We ran Boltzmann equation in r²SCAN+rVV10 on BeCd4Te5 (No. 82) and found that its coherence fraction κ_C/(κ_P + κ_C) at 300 K from r2SCAN BTE calculations is 2.53 %, its highest-to-lowest directional ratio of lattice thermal conductivity κ_l at 300 K obtained by solving the BTE with r2SCAN force constants is 1.16, its smallest eigenvalue of the κ_L tensor at 300 K (r2SCAN-BTE) is 3.26 W/m-K, its mean relative spectral width of the phonon modes at 300 K from Boltzmann transport theory at the r²SCAN level is 1.45 % and its average lattice thermal conductivity at 300 K (r2SCAN+rVV10) is 3.62 W/m-K.

When wurtzite TeZn (No. 186) is calculated with Boltzmann equation in r²SCAN+rVV10, the coherence fraction κ_C/(κ_P + κ_C) at 300 K from r2SCAN BTE calculations is 0.25 %, the highest-to-lowest directional ratio of lattice thermal conductivity κ_l at 300 K obtained by solving the BTE with r2SCAN force constants is 1.03, the smallest eigenvalue of the κ_L tensor at 300 K (r2SCAN-BTE) is 16.79 W/m-K, the mean relative spectral width of the phonon modes at 300 K from Boltzmann transport theory at the r²SCAN level is 1.01 % and the average lattice thermal conductivity at 300 K (r2SCAN+rVV10) is 16.9 W/m-K. Experiment gives TeZn (cubic, F-43m) a thermal conductivity of 0.18 W/(cm K), or 18 W/(m K) (300 K).

We ran Boltzmann equation in r²SCAN+rVV10 on As2HgSn (No. 122) and found that its coherence fraction κ_C/(κ_P + κ_C) at 300 K from r2SCAN BTE calculations is 8.10 % and its mean relative spectral width of the phonon modes at 300 K from Boltzmann transport theory at the r²SCAN level is 2.63 %.

When GeO8Ti3 (No. 21) is calculated with Boltzmann equation in r²SCAN, the coherence fraction κ_C/(κ_P + κ_C) at 300 K from r2SCAN BTE calculations is 7.00 %, the highest-to-lowest directional ratio of lattice thermal conductivity κ_l at 300 K obtained by solving the BTE with r2SCAN force constants is 1.46, the lowest directional κ_L at 300 K (r2SCAN) is 8.84 W/m-K, the mean relative spectral width of the phonon modes at 300 K from Boltzmann transport theory at the r²SCAN level is 2.60 % and the r2SCAN BTE lattice thermal conductivity at 300 K, averaged over x, y and z is 11.51 W/m-K.

We ran Boltzmann equation in r²SCAN on BeGeAs2 (I-42d) and found that its coherence fraction κ_C/(κ_P + κ_C) at 300 K from r2SCAN BTE calculations is 0.30 %, its highest-to-lowest directional ratio of lattice thermal conductivity κ_l at 300 K obtained by solving the BTE with r2SCAN force constants is 1.03, its smallest eigenvalue of the κ_L tensor at 300 K (r2SCAN-BTE) is 45.17 W/m-K, its mean relative spectral width of the phonon modes at 300 K from Boltzmann transport theory at the r²SCAN level is 0.24 % and its r2SCAN BTE lattice thermal conductivity at 300 K, averaged over x, y and z is 46.10 W/m-K.

We ran Boltzmann equation in r²SCAN on layered hexagonal MgMoN2 and found that its coherence fraction κ_C/(κ_P + κ_C) at 300 K from r2SCAN BTE calculations is 0.25 %, its highest-to-lowest directional ratio of lattice thermal conductivity κ_l at 300 K obtained by solving the BTE with r2SCAN force constants is 2.20, its smallest eigenvalue of the κ_L tensor at 300 K (r2SCAN-BTE) is 30.53 W/m-K, its mean relative spectral width of the phonon modes at 300 K from Boltzmann transport theory at the r²SCAN level is 0.42 % and its r2SCAN BTE lattice thermal conductivity at 300 K, averaged over x, y and z is 55.02 W/m-K.

We ran Boltzmann equation in r²SCAN on CsMg4P3 (No. 123) and found that its coherence fraction κ_C/(κ_P + κ_C) at 300 K from r2SCAN BTE calculations is 3.00 %, its highest-to-lowest directional ratio of lattice thermal conductivity κ_l at 300 K obtained by solving the BTE with r2SCAN force constants is 4.16, its smallest eigenvalue of the κ_L tensor at 300 K (r2SCAN-BTE) is 1.13 W/m-K, its mean relative spectral width of the phonon modes at 300 K from Boltzmann transport theory at the r²SCAN level is 1.72 % and its directionally averaged lattice contribution to the thermal conductivity at 300 K (DFT, r2SCAN) is 3.5 W/m-K.

When AlCuTe2 (No. 122) is calculated with Boltzmann equation in r²SCAN, the coherence fraction κ_C/(κ_P + κ_C) at 300 K from r2SCAN BTE calculations is 1.00 %, the highest-to-lowest directional ratio of lattice thermal conductivity κ_l at 300 K obtained by solving the BTE with r2SCAN force constants is 1.01, the smallest eigenvalue of the κ_L tensor at 300 K (r2SCAN-BTE) is 9.76 W/m-K, the mean relative spectral width of the phonon modes at 300 K from Boltzmann transport theory at the r²SCAN level is 1.10 % and the directionally averaged lattice contribution to the thermal conductivity at 300 K (DFT, r2SCAN) is 9.8 W/m-K. When AlCuTe2 (I-42d) is measured, the thermal conductivity is 0.032 W/(cm K) (chalcopyrite).

We ran Boltzmann equation in r²SCAN on spinel ZnGa2O4 (Fd-3m) and found that its coherence fraction κ_C/(κ_P + κ_C) at 300 K from r2SCAN BTE calculations is 3.30 %, its highest-to-lowest directional ratio of lattice thermal conductivity κ_l at 300 K obtained by solving the BTE with r2SCAN force constants is 1.00, its lowest directional κ_L at 300 K (r2SCAN) is 23.7 W/m-K, its mean relative spectral width of the phonon modes at 300 K from Boltzmann transport theory at the r²SCAN level is 1.54 % and its r2SCAN BTE lattice thermal conductivity at 300 K, averaged over x, y and z is 23.68 W/m-K. As measured, ZnGa2O4 (Fd-3m) has a thermal conductivity of 22.1 W/(m K) (spinel, single crystal, 298 K).

When wurtzite-derived N3PZn2 is calculated with Boltzmann equation in r²SCAN, the coherence fraction κ_C/(κ_P + κ_C) at 300 K from r2SCAN BTE calculations is 1.00 %, the highest-to-lowest directional ratio of lattice thermal conductivity κ_l at 300 K obtained by solving the BTE with r2SCAN force constants is 1.26, the smallest eigenvalue of the κ_L tensor at 300 K (r2SCAN-BTE) is 26.75 W/m-K, the mean relative spectral width of the phonon modes at 300 K from Boltzmann transport theory at the r²SCAN level is 1.10 % and the directionally averaged lattice contribution to the thermal conductivity at 300 K (DFT, r2SCAN) is 30.0 W/m-K.

When BiGeTe3 (No. 162) is calculated with Boltzmann equation in r²SCAN+rVV10, the coherence fraction κ_C/(κ_P + κ_C) at 300 K from r2SCAN BTE calculations is 4.21 %, the highest-to-lowest directional ratio of lattice thermal conductivity κ_l at 300 K obtained by solving the BTE with r2SCAN force constants is 2.92, the smallest eigenvalue of the κ_L tensor at 300 K (r2SCAN-BTE) is 0.87 W/m-K, the mean relative spectral width of the phonon modes at 300 K from Boltzmann transport theory at the r²SCAN level is 1.57 % and the r2SCAN BTE lattice thermal conductivity at 300 K, averaged over x, y and z is 1.98 W/m-K.

When SrLu2O4 (Cmcm) is calculated with Boltzmann equation in r²SCAN, the coherence fraction κ_C/(κ_P + κ_C) at 300 K from r2SCAN BTE calculations is 3.70 %, the highest-to-lowest directional ratio of lattice thermal conductivity κ_l at 300 K obtained by solving the BTE with r2SCAN force constants is 1.98, the smallest eigenvalue of the κ_L tensor at 300 K (r2SCAN-BTE) is 6.31 W/m-K, the mean relative spectral width of the phonon modes at 300 K from Boltzmann transport theory at the r²SCAN level is 1.93 %, the r2SCAN BTE lattice thermal conductivity at 300 K, averaged over x, y and z is 8.92 W/m-K and the isotropically averaged lattice contribution to the thermal conductivity for a crystallite size of 20 nm at 300 K (DFT, r2SCAN) is 3.94 W/m-K.

We ran Boltzmann equation in r²SCAN on O8ScTe2V (No. 14) and found that its coherence fraction κ_C/(κ_P + κ_C) at 300 K from r2SCAN BTE calculations is 44.55 %, its highest-to-lowest directional ratio of lattice thermal conductivity κ_l at 300 K obtained by solving the BTE with r2SCAN force constants is 1.60, its smallest eigenvalue of the κ_L tensor at 300 K (r2SCAN-BTE) is 0.85 W/m-K and its mean relative spectral width of the phonon modes at 300 K from Boltzmann transport theory at the r²SCAN level is 4.34 %.

We ran Boltzmann equation in r²SCAN on Co4MnS8 (No. 12) and found that its coherence fraction κ_C/(κ_P + κ_C) at 300 K from r2SCAN BTE calculations is 2.47 % and its mean relative spectral width of the phonon modes at 300 K from Boltzmann transport theory at the r²SCAN level is 0.80 %.

When Ca6O8Zr (No. 225) is calculated with Boltzmann equation in r²SCAN, the coherence fraction κ_C/(κ_P + κ_C) at 300 K from r2SCAN BTE calculations is 5.56 %, the highest-to-lowest directional ratio of lattice thermal conductivity κ_l at 300 K obtained by solving the BTE with r2SCAN force constants is 1.00, the lowest directional κ_L at 300 K (r2SCAN) is 7.50 W/m-K, the mean relative spectral width of the phonon modes at 300 K from Boltzmann transport theory at the r²SCAN level is 1.94 % and the r2SCAN BTE lattice thermal conductivity at 300 K, averaged over x, y and z is 7.47 W/m-K.

We ran Boltzmann equation in r²SCAN on sulvanite Cu3VS4 (P-43m) and found that its coherence fraction κ_C/(κ_P + κ_C) at 300 K from r2SCAN BTE calculations is 1.21 %, its highest-to-lowest directional ratio of lattice thermal conductivity κ_l at 300 K obtained by solving the BTE with r2SCAN force constants is 1.00, its lowest directional κ_L at 300 K (r2SCAN) is 8.70 W/m-K, its mean relative spectral width of the phonon modes at 300 K from Boltzmann transport theory at the r²SCAN level is 1.71 % and its r2SCAN BTE lattice thermal conductivity at 300 K, averaged over x, y and z is 8.70 W/m-K.